DFT results

formula  space group  system  method  remark  result
In-Ga-O in the amorphous phase (In:Ga at. ratio 2:1)  -  Ga atom (with a share of the trapped electrons; neighbours O at 1.91, 1.94 and 1.95 Å; nearest metal In at 2.72 Å; 3.99 Å from the defect) at an O vacancy holding one H (charge -1; as H on metal; the missing O was bonded to 2 In and 1 Ga; nearest metals Ga at 1.9 Å, In at 2.1 Å, In at 2.3 Å, In at 3.2 Å and Ga at 3.3 Å)  DFT (r2SCAN)  such values missed their lab check; a learned potential made the glass; metals trap two of the electrons, and in HSE06 such forms are almost never as stable as charge +1  NQCC C_Q for Ga-71 -19.3 MHz; quadrupole asymmetry parameter η 0.83
an extra Nb atom in amorphous Ni50Ta50  -  relaxed from the largest voids, mean over sites  DFT (r2SCAN)  this method missed its lab check; a learned potential made the glass; other atoms move most in some hops; single hops understate the barrier to diffusion  lowest single-hop migration barrier 1.85 eV
interstitial F in amorphous In-Ga oxide (In:Ga = 3:1)  -  mean over sites  r2SCAN + transition-state theory  a learned potential made the glass; not checked against measurements; a lower hop is often missed; one hop doesn't show how mobile it is  log10 of the lowest-barrier F jump rate, s⁻¹, charge state -1, T = 100 °C 0.2; log10 of the lowest-barrier F jump rate, s⁻¹, charge state -1, T = 250 °C 3.8; log10 of the lowest-barrier F jump rate, s⁻¹, charge state -1, T = 400 °C 5.8
clean (001)-oriented monoclinic HfO2 surface  -  Cl atom (bonded to Ti, and to Hf of the surface) of intact adsorbed TiCl4, adsorption density 0.95 nm⁻²  PBEsol ΔSCF on r2SCAN+rVV10 geometries  its lab check passed, but had no case like this; the surface is metastable, as it has a lower form; at best metastable, as a reacted form is lower  BE(Cl 2p3/2) relative to E_vac of the surface prior to adsorption (single-line experimental calibration) 204.90 eV
uncovered (110) face of tungsten  -  C atom (bonded to 2 H, N and C; one of 2 alike) of intact adsorbed SiMe3(NEt2), adsorption density 0.88 nm⁻²  r2SCAN on r2SCAN+rVV10 geometries  -  Bader atomic charge q(C) in the electronic ground state 0.34 e; final-state Bader charge of C, including the core-hole charge -0.75 e; core-hole-induced increase in the adsorbate's Bader electron count (overestimates CT) 0.46
octafluorocyclobutane adsorbed on bare Al(111)  -  adsorbed as the whole molecule, 0.91 per square nanometre  vdW-DF2  the same calculation in r2SCAN+rVV10 missed its lab check  binding energy to the surface (negative if bound) -0.32 eV
cluster of 4 Mn atoms on the clean Ta termination of θ-TaN(0001)  -  most stable isomer not lying flat on the surface  DFT (PBEsol)  -  shortest Mn-Mn bond length in the cluster 2.38 Å; d_min to surface Ta 2.57 Å; Bader charge transfer from the cluster to the support (positive when the cluster loses electrons) -0.49 e; net Hirshfeld spin moment of the cluster 5.2 Bohr magnetons; E_adh (vs. isolated cluster at its as-adsorbed geometry, positive if bound) 9.68 eV
perovskite BaTiO3 with 6 Ca for Ba and 6 Hf for Ti in 8 formula units  -  one quasi-random cell, stress-free, space group Cc  HSE06 on r2SCAN+rVV10 geometries  not checked against measurements  computed bandgap energy 4.90 eV
outward migration of boron at the Al/Rh-terminated (110) surface of RhAl  -  1.3 B/nm², subsurface (≤ 2.15 Å deep) → surface, most stable site of each  BEEF-vdW + harmonic transition-state theory on rescaled rev-vdW-DF2 geometries and vibrations  not checked against measurements; run without spin, though it may be magnetic  log₁₀[k(200 °C)/s⁻¹] 12.0; log₁₀[k(300 °C)/s⁻¹] 12.1; log₁₀[k(400 °C)/s⁻¹] 12.2
In-Zn-O in the amorphous phase (In:Zn at. ratio 5:1)  -  In atom (bonded to 5 O and 1 H; to 5 O without the defect; 2.13 Å from the defect) at interstitial H (charge -1; as H on metal; nearest metals In at 1.8 Å, In at 2.1 Å, In at 2.8 Å, In at 3.1 Å and In at 3.2 Å)  LAK on r2SCAN geometries  such values missed their lab check, which had only other elements; a learned potential made the glass; usually not the lowest form at this charge  ¹¹⁵In quadrupole coupling C_Q (eQV_zz/h) -46 MHz
zincblende GaAs  -  H in an interstitial position complexed with antisite As on the Ga sublattice, charge 0, spin 1/2, about C3v symmetry, nucleus: Ga with 4 As at 2.45 to 2.46 Å, 6.05 Å from the atom with the most spin, mean of 6 alike  r2SCAN on HSE06 geometries  this charge is never the stable one  Voronoi spin population of the atom 0.006 electrons
[Ir(C3H2O4)(H2O)4]⁺ in aqueous solution  -  octahedral, singlet, ligand bound by 2 carboxyl O; ligand, in any protonation state: malonate  B3LYP-D4/C-PCM with 12 explicit outer waters  -  dav(Ir–O_carboxyl) 2.029 Å; mean bond length ⟨Ir–Ow⟩ 2.071 Å; number of solute–outer water hydrogen bonds with the solute as donor 8; H-bond count with outer waters (solute as acceptor) 3
amorphous 1:4:1 indium-gallium-zinc oxide  -  O atom (neighbours Ga at 1.81 Å (which has 4 O), Ga at 1.86 Å (5 O), In at 2.38 Å (6 O)), no defects, quench #8, broadening = 1 eV, energy calibrated to expt. ZnO peak  r2SCAN with half a core hole  such values missed their lab check; a learned potential made the glass  rising-edge energy at 0.25 Mb in the O K-edge absorption spectrum 532.36 eV; centre of gravity of the oxygen K-edge X-ray absorption spectrum over 528–548 eV 538.81 eV; E_peak (O K-edge XAS, peak 1 of 3) 534.5 eV; E_peak (O K-edge XAS, 2nd of 3 peaks) 536.7 eV; hν at O K-edge XAS peak 3 of 3 540.0 eV
MoP  P-6m2  Ti on Mo's site, rich limits set by the pure elements or spontaneous vacancies, ignoring other compounds  PBEsol on r2SCAN geometries  not checked against measurements  Ti impurity formation energy in the Mo-rich limit, referenced to bulk Ti -0.92 eV; Ti impurity formation energy in the P-rich limit, referenced to bulk Ti -2.44 eV
clean anatase TiO2(101)  -  C atom (bonded to 2 H, O and C) of intact adsorbed EtOH, adsorption density 0.86 nm⁻²  HSE06 ΔSCF on r2SCAN+rVV10 geometries  -  BE(C 1s) relative to E_vac of the surface prior to adsorption (single-line experimental calibration) 292.26 eV
the gas-phase dissociative electron attachment e⁻ + YCl2(NMe2) → YCl(NMe2) + Cl⁻  -  -  PBE0-D3(BJ)//ωB97X-D3(BJ)  not checked against measurements  Eth (thermochemical, 0 K) 1.83 eV